Simulation summary

Q: What does HSE06 give for GaSiTe (space group R-3m)?
A: The calculated minimum vertical gap between the valence and conduction bands is 1.64 eV and the calculated Eg^SOC is 1.12 eV.

Task: estimate the r2SCAN result for Zn3Be4O7 (space group P63).
Answer: E_form -2.34 eV atom⁻¹

Q: What does PBEsol give for Ca3MoO6 (space group R-3)?
A: The cell volume per atom is 13.6 Å³ per atom.

Q: What does the study of adsorption in BEEF-vdW (on RPBE's structures) give for CoNiSi4 (101) (space group P4/mmm) (slab: large)?
A: The standard deviation of the hydrogen adsorption energy over the BEEF-vdW ensemble is 0.12 eV, the standard deviation of the nitrogen adsorption energy over the BEEF-vdW ensemble is 0.34 eV and the BEEF-vdW ensemble standard deviation of E_ads(H) − E_ads(N) is 0.43 eV.

Task: estimate the r2SCAN result for W2Re (space group I4/mmm).
Answer: density ρ 19.67 g/cm^3, energy relative to the most stable decomposition products 55 meV/atom and total DOS at the Fermi energy 0.62 per eV per atom

Task: estimate the r2SCAN result for interstitial H in Tb6Pt4Sn3 (space group I4/mcm) (remark: 4f moments left out).
Answer: Eb of one added H atom 0.98 eV, ΔV_rel(H_i) -3.5 Å3 and change in total magnetic moment of the cell on adding one H atom -0.86 μB

Q: What does HSEsol give for Ag15Cd8Ge8BSe32 (space group P1)?
A: The E_form is -0.34 eV atom⁻¹.

Task: estimate the LDA result for SrCa2Cu2ZnSi3 (space group Cmcm).
Answer: density ρ 4.08 g/cm^3, energy relative to the most stable decomposition products 43 meV/atom and total DOS at the Fermi energy 0.38 per eV per atom

Q: What does RPBE give for Ta2WAu2 (001) (space group I4/mmm) (slab: large)?
A: The adsorption energy of atomic hydrogen at the GGA-RPBE level is 0.07 eV, the adsorption energy of atomic chlorine at the GGA-RPBE level is -0.57 eV and the hydrogen adsorption energy minus chlorine adsorption energy calculated with the RPBE functional is 0.65 eV.

Q: What does r2SCAN give for Pt4Si (space group I41/amd)?
A: The total magnetic moment per atom is 0.00 μB/atom.

Q: What does r2SCAN give for Ba2TiNbO6 (space group Fm-3m)?
A: The bulk elastic modulus is 180 GPa.

Q: What does r2SCAN give for Ti2CoBeAl2 (111) (space group Cmcm)?
A: The E_surf is 2.09 J m-2.